Calculated properties

Formula	Space group	Case	Method	Result
C18H10Cl2	P-1	at 4 GPa	r²SCAN+rVV10	direction-averaged hole mass mh (harmonic mean) 1.881 m0
Al6Rh2IrCo2Ru	Pmm2	ordered Pmm2 structure with 17% unlike-atom pairs	HSEsol	calculated band-gap energy 0.00 eV